formula & symmetry & case & functional & result \\
\hline
tetragonal CaRhBi$_2$ & P4/nmm, #129 & - & rev-vdW-DF2 & density of electronic states g(E) within roughly 0.4 eV on either side of the Fermi level 0.608 states/eV per atom \\
Fe3As & P63/mmc & (10-10) surface, 8.7 Å film & PBEsol+SOC & net spin moment 1.67 μB per atom \\